formula  space group  system  method  remark  result
RuTi  Pm-3m  O migration by the interstitial mechanism, under 1 bar each of H2O and H2, as if the solution stayed dilute and no compound formed  r2SCAN+rVV10 + harmonic transition-state theory on rescaled r2SCAN geometries and vibrations  not checked against measurements  log10 of the permeability in atoms/(m s) (100 °C) -13.8; log10 of the permeability in atoms/(m s) (400 °C) 1.6; log10 of the permeability in atoms/(m s) (800 °C) 8.9
MoP  P-6m2, No. 187  diffusion of interstitial nitrogen, direction of highest diffusivity, in the (001) plane, exposed to N₂ at 1 bar, treated as a dilute solid solution with no compound precipitation  r2SCAN + harmonic transition-state theory  not checked against measurements  log10 of the permeability in atoms/(m s) (100 °C) -46.3; log10 of the permeability in atoms/(m s) (400 °C) -17.6; log10 of the permeability in atoms/(m s) (800 °C) -4.3
TiAl  P4/mmm  He migration by the interstitial mechanism, in the fastest direction, along [001], under 1 bar of He, as if the solution stayed dilute and no compound formed  RPBE + harmonic transition-state theory on rescaled r2SCAN geometries and vibrations  not checked against measurements; run without spin, though r2SCAN would give the crystal moments  log10 of the permeability in atoms/(m s) (100 °C) -35.9; log10 of the permeability in atoms/(m s) (400 °C) -12.5; log10 of the permeability in atoms/(m s) (800 °C) -1.7
ZrN  Fm-3m  Br migration by the interstitial mechanism, at rest Br takes a site of N and pushes that atom out, under 1 bar of Br2, as if the solution stayed dilute and no compound formed  RPBE + harmonic transition-state theory on rescaled r2SCAN geometries and vibrations  not checked against measurements; the small cell strains the interstitial, raising its energy; the small cell strains the saddle, raising its energy  log10 of the permeability in atoms/(m s) (100 °C) -138.0; log10 of the permeability in atoms/(m s) (400 °C) -68.9; log10 of the permeability in atoms/(m s) (800 °C) -36.8
Mo₃Al  Pm-3n, No. 223  diffusion of interstitial helium, in a 1 bar helium atmosphere, treated as a dilute solid solution with no compound phases  r2SCAN + harmonic transition-state theory  not checked against measurements  log10 of the permeability in atoms/(m s) (100 °C) -56.2; log10 of the permeability in atoms/(m s) (400 °C) -24.0; log10 of the permeability in atoms/(m s) (800 °C) -9.0
TiC  Fm-3m, No. 225  diffusion of interstitial chlorine, ground state Cl on a C site with the C atom pushed out, 1 bar Cl₂, dilute limit, no compound formation  r2SCAN+rVV10 + harmonic transition-state theory on rescaled r2SCAN geometries and vibrations  not checked against measurements; the lowest interstitial has a host atom off its site, which may take a high barrier to reach; the small cell strains the saddle, raising its energy; a lower path may have been missed  log10 of the permeability in atoms/(m s) (100 °C) -113.5; log10 of the permeability in atoms/(m s) (400 °C) -54.5; log10 of the permeability in atoms/(m s) (800 °C) -27.1
Ta₄N₃  I4/mmm, No. 139  diffusion of interstitial fluorine, kick-out of N by F, fastest direction, nearly isotropic, 1 bar F₂, dilute limit, no compound formation  RPBE + harmonic transition-state theory on rescaled r2SCAN geometries and vibrations  not checked against measurements  log10 of the permeability in atoms/(m s) (100 °C) -21.3; log10 of the permeability in atoms/(m s) (400 °C) -3.7; log10 of the permeability in atoms/(m s) (800 °C) 4.5
WC  P-6m2, No. 187  diffusion of interstitial fluorine, F kicks out C and occupies its site en route, parallel to [001], the direction of fastest transport, in 1 bar HF + 1 bar H₂, dilute-solution approximation, ignoring compound precipitation  r2SCAN + harmonic transition-state theory  not checked against measurements; a lower path may have been missed  log10 of the permeability in atoms/(m s) (100 °C) -99.9; log10 of the permeability in atoms/(m s) (400 °C) -47.4; log10 of the permeability in atoms/(m s) (800 °C) -23.0
Co  Fm-3m, No. 225  diffusion of interstitial bromine, ferromagnetic, on the way Br takes a site of Co and pushes that atom out, under 1 bar of Br2, as if the solution stayed dilute and no compound formed  r2SCAN + harmonic transition-state theory on rescaled RPBE geometries and vibrations  not checked against measurements; the small cell strains the interstitial, raising its energy; the small cell strains the saddle, raising its energy; one saddle of the network is mostly a move of host atoms, with an assumed prefactor; this functional tends to overestimate metals' moments  log10 of the permeability in atoms/(m s) (100 °C) -87.0; log10 of the permeability in atoms/(m s) (400 °C) -40.4; log10 of the permeability in atoms/(m s) (800 °C) -18.7
Ta2AlC  P63/mmc  F migration by the interstitial mechanism, in the fastest direction, within the (001) plane, under 1 bar of F2, as if the solution stayed dilute and no compound formed  r2SCAN+rVV10 + harmonic transition-state theory on rescaled r2SCAN geometries and vibrations  not checked against measurements; one saddle of the network is mostly a move of host atoms, with an assumed prefactor; beyond the dilute limit, so only a formal value  log10 of the permeability in atoms/(m s) (100 °C) 30.0; log10 of the permeability in atoms/(m s) (400 °C) 24.7; log10 of the permeability in atoms/(m s) (800 °C) 22.3
Ta4N5  I4/m  O migration by the interstitial mechanism, in the fastest direction, along [001], under 1 bar each of H2O and H2, as if the solution stayed dilute and no compound formed  RPBE + harmonic transition-state theory on rescaled r2SCAN geometries and vibrations  not checked against measurements  log10 of the permeability in atoms/(m s) (100 °C) -48.9; log10 of the permeability in atoms/(m s) (400 °C) -18.1; log10 of the permeability in atoms/(m s) (800 °C) -3.7
Mo₂C  Pbcn, No. 60  diffusion of interstitial nitrogen, in its stable configuration N displaces C and occupies its site, along [001], where diffusion is fastest, NH₃ and H₂ partial pressures of 1 bar each, dilute limit assumed, compound formation neglected  RPBE + harmonic transition-state theory on rescaled r2SCAN geometries and vibrations  not checked against measurements; the lowest interstitial has a host atom off its site, which may take a high barrier to reach; in the undisturbed crystal it would dissolve less, bind to vacancies more strongly and perhaps move faster; one saddle of the network is mostly a move of host atoms, with an assumed prefactor; reaching this path from the most stable site may cost more  log10 of the permeability in atoms/(m s) (100 °C) -18.1; log10 of the permeability in atoms/(m s) (400 °C) 0.5; log10 of the permeability in atoms/(m s) (800 °C) 9.3
CoSi  P2₁3, No. 198  diffusion of interstitial chlorine, in 1 bar HCl + 1 bar H₂, dilute limit assumed, compound phases excluded  r2SCAN + harmonic transition-state theory  not checked against measurements; the small cell strains the interstitial, raising its energy; the small cell strains the saddle, raising its energy; one saddle of the network is mostly a move of host atoms, with an assumed prefactor; an unconverged hop may be higher; a lower path may have been missed  log10 of the permeability in atoms/(m s) (100 °C) -126.5; log10 of the permeability in atoms/(m s) (400 °C) -63.0; log10 of the permeability in atoms/(m s) (800 °C) -33.5
NbN  P-6m2, No. 187  diffusion of interstitial fluorine, along the [001] axis of most rapid transport, exposed to HF and H₂ at 1 bar each, treated as a dilute solid solution with no compound precipitation  r2SCAN + harmonic transition-state theory  not checked against measurements  log10 of the permeability in atoms/(m s) (100 °C) -67.7; log10 of the permeability in atoms/(m s) (400 °C) -29.8; log10 of the permeability in atoms/(m s) (800 °C) -12.1
RuAl  Pm-3m, No. 221  diffusion of interstitial bromine, in 1 bar HBr + 1 bar H₂, dilute limit assumed, compound phases excluded  r2SCAN+rVV10 + harmonic transition-state theory on rescaled r2SCAN geometries and vibrations  not checked against measurements; the small cell strains the interstitial, raising its energy; the small cell strains the saddle, raising its energy  log10 of the permeability in atoms/(m s) (100 °C) -94.0; log10 of the permeability in atoms/(m s) (400 °C) -44.5; log10 of the permeability in atoms/(m s) (800 °C) -21.5
Au  Fm-3m, No. 225  diffusion of interstitial chlorine, Cl₂ pressure of 1 bar, dilute limit assumed, compound phases excluded  PBEsol + harmonic transition-state theory on rescaled r2SCAN geometries and vibrations  not checked against measurements; the small cell strains the interstitial, raising its energy; the small cell strains the saddle, raising its energy; the barrier differs much at the rougher settings that chose the path  log10 of the permeability in atoms/(m s) (100 °C) -33.4; log10 of the permeability in atoms/(m s) (400 °C) -10.2; log10 of the permeability in atoms/(m s) (800 °C) 0.6
MoSi₂  I4/mmm, No. 139  diffusion of interstitial fluorine, in the (001) plane, along the fastest direction, HF and H₂ at 1 bar each, hypothetical dilute solid solution with no compound phases  PBEsol + harmonic transition-state theory on rescaled r2SCAN geometries and vibrations  not checked against measurements  log10 of the permeability in atoms/(m s) (100 °C) -58.4; log10 of the permeability in atoms/(m s) (400 °C) -24.4; log10 of the permeability in atoms/(m s) (800 °C) -8.5
Al3Sc  Pm-3m  Br migration by the interstitial mechanism, at rest Br takes a site of Al and pushes that atom out, under 1 bar each of HBr and H2, as if the solution stayed dilute and no compound formed  RPBE + harmonic transition-state theory on rescaled r2SCAN geometries and vibrations  not checked against measurements; the small cell strains the saddle, raising its energy  log10 of the permeability in atoms/(m s) (100 °C) -65.1; log10 of the permeability in atoms/(m s) (400 °C) -28.5; log10 of the permeability in atoms/(m s) (800 °C) -11.4
Ti2AlC  P63/mmc  Cl migration by the interstitial mechanism, in the fastest direction, within the (001) plane, under 1 bar of Cl2, as if the solution stayed dilute and no compound formed  r2SCAN+rVV10 + harmonic transition-state theory on rescaled r2SCAN geometries and vibrations  not checked against measurements; one saddle of the network is mostly a move of host atoms, with an assumed prefactor; a lower path may have been missed  log10 of the permeability in atoms/(m s) (100 °C) -5.2; log10 of the permeability in atoms/(m s) (400 °C) 5.2; log10 of the permeability in atoms/(m s) (800 °C) 10.1
TaN  P-62m, No. 189  diffusion of interstitial sulfur, in its stable configuration S displaces N and occupies its site, along [001], where diffusion is fastest, H₂S and H₂ partial pressures of 1 bar each, dilute limit assumed, compound formation neglected  PBEsol + harmonic transition-state theory on rescaled r2SCAN geometries and vibrations  not checked against measurements; the small cell strains the interstitial, raising its energy; the small cell strains the saddle, raising its energy; one saddle of the network is mostly a move of host atoms, with an assumed prefactor; a lower path may have been missed  log10 of the permeability in atoms/(m s) (100 °C) -99.7; log10 of the permeability in atoms/(m s) (400 °C) -46.8; log10 of the permeability in atoms/(m s) (800 °C) -22.2
Nb  Im-3m  Cl migration by the interstitial mechanism, under 1 bar each of HCl and H2, as if the solution stayed dilute and no compound formed  PBEsol + harmonic transition-state theory on rescaled r2SCAN geometries and vibrations  not checked against measurements  log10 of the permeability in atoms/(m s) (100 °C) -21.8; log10 of the permeability in atoms/(m s) (400 °C) -4.5; log10 of the permeability in atoms/(m s) (800 °C) 3.6
Mo₃Si  Pm-3n, No. 223  diffusion of interstitial chlorine, in 1 bar HCl + 1 bar H₂, dilute limit assumed, compound phases excluded  PBEsol + harmonic transition-state theory on rescaled r2SCAN geometries and vibrations  not checked against measurements; one hop wasn't confirmed by a DFT saddle, so a barrier may be higher  log10 of the permeability in atoms/(m s) (100 °C) -95.2; log10 of the permeability in atoms/(m s) (400 °C) -45.4; log10 of the permeability in atoms/(m s) (800 °C) -22.2
VSi₂  P6₂22, No. 180  diffusion of interstitial fluorine, fastest diffusion direction [001], 1 bar F₂, dilute limit assumed, compound formation neglected  r2SCAN+rVV10 + harmonic transition-state theory on rescaled r2SCAN geometries and vibrations  not checked against measurements; reaching this path from the most stable site may cost more  log10 of the permeability in atoms/(m s) (100 °C) -7.8; log10 of the permeability in atoms/(m s) (400 °C) 3.8; log10 of the permeability in atoms/(m s) (800 °C) 9.2
V₂N  P-31m, No. 162  diffusion of interstitial boron, in the (001) plane, along the fastest direction, B₂H₆ and H₂ at 1 bar each, hypothetical dilute solid solution with no compound phases  RPBE + harmonic transition-state theory on rescaled r2SCAN geometries and vibrations  not checked against measurements; the lowest interstitial has a host atom off its site, which may take a high barrier to reach; in the undisturbed crystal it would dissolve less, bind to vacancies more strongly and perhaps move faster; one saddle of the network is mostly a move of host atoms, with an assumed prefactor; beyond the dilute limit, so only a formal value  log10 of the permeability in atoms/(m s) (400 °C) 5.6; log10 of the permeability in atoms/(m s) (800 °C) 13.8